Ar at the Σ5 (001) twist grain boundary in bcc Mo, one solute atom per 0.99 nm² / DFT (PBEsol) (remark: only its sign in r2SCAN was checked against measurements) / Rice-Wang embrittlement energy per solute atom, signed negative for embrittlers and positive for cohesion enhancers, solute not redistributed after cleavage: -6.10 eV
W(Mg) Σ3 (112)/[1-10] symmetric tilt grain boundary, bcc W host with Mg at the boundary, solute coverage of one atom per 0.74 nm² / RPBE (remark: only its sign in r2SCAN was checked against measurements) / Rice-Wang change in work of separation per solute atom, solute at its most stable site on either fracture surface (negative if embrittling): -1.93 eV
copper at the coincidence-lattice interface between the (111) face of Rh and the (0001) face of Ti, A = 1.00 nm² per solute, coincidence lattice of 16:13 surface meshes, azimuthal rotation 13.9°, Ti strained by 1.6% and 1.6% / RPBE (remark: the same calculation in r2SCAN missed its lab check; an idealized interface, with no sites tried inside the Ti; a lower structure may exist; the conductor would break within itself first) / change in ideal work of separation per segregant atom, Rice-Wang thermodynamic model, segregant on the Ti fracture surface (negative if embrittling): -0.07 eV
In segregant at the N-terminated Mo(110)/TiN(111) coincidence interface, 1 solute per 0.98 nm², 14:13 surface unit cell match, twist angle 0.8°, TiN strain 0.2% and -2.7% / r2SCAN meta-GGA (remark: this method missed its lab check; an idealized interface, with no sites tried inside the TiN; the fracture surfaces are metastable) / free-surface minus interface segregation energy per solute atom (Rice-Wang, negative = embrittling), with the solute on the TiN fracture surface: -2.10 eV / solute-induced change in the work of separation per unit area, with the solute left on the TiN fracture surface: -0.34 J m⁻²
Ag impurity at the Σ9 (221)[1-10] symmetric tilt grain boundary in face-centered cubic Rh, solute coverage of one atom per 0.87 nm² / RPBE (remark: only its sign in r2SCAN was checked against measurements) / Rice-Wang embrittlement energy per solute atom, signed negative for embrittlers and positive for cohesion enhancers, solute not redistributed after cleavage: -0.65 eV
boron at the coincidence-lattice interface between the (111) face of Ir and the (001) face of TiN, 1 solute per 1.02 nm², 16:11 surface unit cell match, twist angle 4.3°, TiN strain 3.6% and 0.3% / r2SCAN meta-GGA (remark: this method missed its lab check; an idealized interface, with no sites tried inside the TiN) / change in ideal work of separation per segregant atom, Rice-Wang thermodynamic model, segregant on the Ir fracture surface (negative if embrittling): 1.10 eV / solute-induced change in work of separation, with the solute on the Ir side after fracture: 0.17 J m⁻²
Ru-doped Σ3 (111)[1-10] symmetric tilt grain boundary of fcc Ir, solute coverage of one atom per 0.77 nm² / RPBE (remark: only its sign in r2SCAN was checked against measurements) / Rice-Wang embrittlement energy per solute atom, signed negative for embrittlers and positive for cohesion enhancers, solute not redistributed after cleavage: 0.31 eV
tantalum at the coincidence-lattice interface between the (001) faces of W and TiN, 1 solute per 0.80 nm², 8:9 surface unit cell match, twist angle 45°, TiN strain -0.2% and -0.2% / RPBE (remark: the same calculation in r2SCAN missed its lab check; an idealized interface, with no sites tried inside the TiN) / change in ideal work of separation per segregant atom, Rice-Wang thermodynamic model, segregant on the W fracture surface (negative if embrittling): -0.38 eV
Ge at the coincidence interface of Ru(0001) with β-Si$_3$N$_4$(0001), 1 solute per 1.58 nm², 25:3 surface unit cell match, twist angle 30°, Si$_3$N$_4$ strain 2.6% and 2.6% / r2SCAN meta-GGA (remark: this method missed its lab check; an idealized interface, with no sites tried inside the Si3N4; the fracture surfaces are metastable; includes a transfer of charge that parted faces wouldn't have) / free-surface minus interface segregation energy per solute atom (Rice-Wang, negative = embrittling), with the solute on the Si$_3$N$_4$ fracture surface: 1.08 eV / solute-induced change in the work of separation per unit area, with the solute left on the Si$_3$N$_4$ fracture surface: 0.11 J m⁻²
Ti at the Ir/β-Si$_3$N$_4$ coincidence phase boundary, (111) plane of Ir against (0001) plane of β-Si$_3$N$_4$, 1 solute per 1.60 nm², 25:3 surface unit cell match, twist angle 30°, Si$_3$N$_4$ strain 3.2% and 3.2% / DFT (PBEsol) (remark: the same calculation in r2SCAN missed its lab check; an idealized interface, with no sites tried inside the Si3N4; the fracture surfaces are metastable; includes a transfer of charge that parted faces wouldn't have) / free-surface minus interface segregation energy per solute atom (Rice-Wang, negative = embrittling), with the solute on the Si$_3$N$_4$ fracture surface: 2.31 eV
F at the (20-21)[1-210] symmetric tilt grain boundary of hcp Ru, solute coverage of one atom per 0.72 nm² / r2SCAN meta-GGA (remark: only its sign was checked against measurements; the host has moments that may be an artifact) / Rice-Wang embrittlement energy per solute atom, signed negative for embrittlers and positive for cohesion enhancers, solute not redistributed after cleavage: -2.84 eV / solute-induced change in work of separation, without solute migration to a more stable surface site: -0.63 J m⁻²
O segregated at the Σ5 (210)[001] symmetric tilt grain boundary in fcc Ag, solute coverage of one atom per 0.75 nm² / RPBE (remark: only its sign in r2SCAN was checked against measurements) / Rice-Wang embrittlement energy per solute atom, signed negative for embrittlers and positive for cohesion enhancers, solute not redistributed after cleavage: -0.36 eV